Calculated properties

gaseous Ir(MeCp)(cod), cod: 1,5-cyclooctadiene
functional: ωB97X-D3(BJ)
μ_tot: 1.23 D

gaseous SbI3, name: antimony triiodide
functional: ωB97M-V without VV10//ωB97X-D3(BJ)
μ_tot: 1.43 D

gaseous PdMe2(cod), cod: 1,5-cyclooctadiene
functional: PBE0-D3(BJ)
molecular dipole: 4.11 D
HOMO energy level: -5.93 eV
calculated energy difference between the LUMO and the HOMO: 5.19 eV
zero-point vibrational correction: 669.9 kJ mol⁻¹
S°_298: 463 J/(mol K)
harmonic wavenumber of the strongest infrared band: 3024 cm⁻¹

gaseous Co(SiH3)(CO)2, name: dicarbonyl(silyl)cobalt
functional: ωB97M-V without VV10//ωB97X-D3(BJ)
remark: a ground state's spin is unsure
μ_tot: 4.09 D

gaseous Ti(NMe2)3(OiPr)
functional: PBE0-D3(BJ)
molecular dipole: 0.48 D
HOMO energy level: -5.86 eV
calculated energy difference between the LUMO and the HOMO: 5.51 eV
zero-point vibrational correction: 899.6 kJ mol⁻¹
S°_298: 639 J/(mol K)
harmonic wavenumber of the strongest infrared band: 2967 cm⁻¹

gaseous ScFCl2
functional: PBE0-D3(BJ)
molecular dipole: 0.39 D
HOMO energy level: -9.31 eV
calculated energy difference between the LUMO and the HOMO: 6.27 eV
zero-point vibrational correction: 11.3 kJ mol⁻¹
S°_298: 329 J/(mol K)
harmonic wavenumber of the strongest infrared band: 716 cm⁻¹

O–Si pair (neutral atoms, isolated), sign convention: + for a positive Si end, state: lowest found
functional: scalar-relativistic r2SCAN
net electric dipole at a pair distance of 0.35 Å: -3.57 D
net electric dipole at a pair distance of 0.4 Å: -3.80 D
net electric dipole at a pair distance of 0.45 Å: -3.86 D
net electric dipole at a pair distance of 0.5 Å: -3.84 D
net electric dipole at a pair distance of 0.6 Å: -3.76 D
net electric dipole at a pair distance of 0.7 Å: -3.43 D

Tc–Au pair (neutral atoms, isolated), sign convention: + for a positive Au end, state: lowest found
functional: scalar-relativistic r2SCAN
net electric dipole at a pair distance of 0.4 Å: -4.67 D
net electric dipole at a pair distance of 0.45 Å: -0.64 D
net electric dipole at a pair distance of 0.5 Å: -3.25 D
net electric dipole at a pair distance of 0.6 Å: -6.63 D
net electric dipole at a pair distance of 0.7 Å: -4.39 D
net electric dipole at a pair distance of 0.8 Å: -1.11 D

gaseous CClBr3, name: tribromochloromethane
functional: ωB97M-V without VV10//ωB97X-D3(BJ)
μ_tot: 0.12 D
mean static electronic polarizability ⟨α⟩: 13.6 Å^3

gaseous Ir(C6H8)(C5H4Me) (C6H8 has SMILES C1=CCCC=C1), from the crystal with space group P21/c, 4 formula units per primitive cell
functional: rev-vdW-DF2
total dipole moment μ_tot: 0.96 D
lowest harmonic vibrational frequency: 33 cm⁻¹
mean Ir–C bond distance: 2.192 Å

gaseous [Sc(NCO)3]2
functional: PBE0-D3(BJ)
molecular dipole: 0.13 D
HOMO energy level: -8.83 eV
calculated energy difference between the LUMO and the HOMO: 5.80 eV
zero-point vibrational correction: 214.0 kJ mol⁻¹
S°_298: 686 J/(mol K)
harmonic wavenumber of the strongest infrared band: 2319 cm⁻¹

gaseous Mn(iPr-amd)2, iPr-amd: N,N'-diisopropylacetamidinato
functional: PBE0-D3(BJ)
molecular dipole: 0.08 D
HOMO energy level: -5.29 eV
calculated energy difference between the LUMO and the HOMO: 4.93 eV
zero-point vibrational correction: 1278.8 kJ mol⁻¹
S°_298: 781 J/(mol K)
harmonic wavenumber of the strongest infrared band: 1568 cm⁻¹